Mg2SeI2 in #164 / rev-vdW-DF2 / elastic tensor component C13 8.91 GPa / elastic tensor component C33 33.66 GPa / elastic tensor component C44 7.85 GPa / VRH Poisson's ratio 0.254
In2GaAl3P6 in #115 / DFT (PBEsol) / elastic tensor component C13 60.93 GPa / elastic tensor component C33 115.0 GPa / elastic tensor component C44 52.82 GPa / VRH Poisson's ratio 0.280 / estimated Vickers hardness (empirical correlation) 6.198 GPa / longitudinal wave speed cL in a polycrystal 6.128 km/s
ordered MgGe0.5Si0.5As2 in #82 / HSE06 hybrid DFT / elastic tensor component C13 50.98 GPa / elastic tensor component C33 75.59 GPa / elastic tensor component C44 44.12 GPa / VRH Poisson's ratio 0.289 / longitudinal wave speed cL in a polycrystal 5.176 km/s / shear sound speed (polycrystalline) 2.821 km/s
NbAu3 in #123 / HISS / elastic tensor component C13 148.8 GPa / elastic tensor component C33 213.3 GPa / elastic tensor component C44 71.68 GPa / VRH Poisson's ratio 0.369 / longitudinal wave speed cL in a polycrystal 3.786 km/s / shear sound speed (polycrystalline) 1.726 km/s
Pd2FeAu in P4/mmm / HSE06 hybrid DFT (remark: doubtful: it relaxed to a cell whose proportions differ from the given one's by over 8%) / elastic tensor component C13 141.6 GPa / elastic tensor component C33 197.6 GPa / elastic tensor component C44 51.65 GPa / maximum atom-resolved spin moment 3.711 μB / VRH Poisson's ratio 0.376 / longitudinal wave speed cL in a polycrystal 4.118 km/s
SrZnAsH in #156 / DFT (PBEsol) / elastic tensor component C13 27.50 GPa / elastic tensor component C33 68.74 GPa / elastic tensor component C44 43.27 GPa / VRH Poisson's ratio 0.212 / longitudinal wave speed cL in a polycrystal 4.551 km/s / shear sound speed (polycrystalline) 2.752 km/s
HgHfI6 in #148 / DFT-LDA / elastic tensor component C13 21.98 GPa / elastic tensor component C33 55.22 GPa / elastic tensor component C44 12.53 GPa / VRH Poisson's ratio 0.314 / longitudinal wave speed cL in a polycrystal 2.722 km/s / shear sound speed (polycrystalline) 1.417 km/s
ZnIn4P4Se in #160 / DFT (PBEsol) / elastic tensor component C13 37.56 GPa / elastic tensor component C33 120.2 GPa / elastic tensor component C44 26.78 GPa / VRH Poisson's ratio 0.296 / longitudinal wave speed cL in a polycrystal 4.687 km/s / shear sound speed (polycrystalline) 2.523 km/s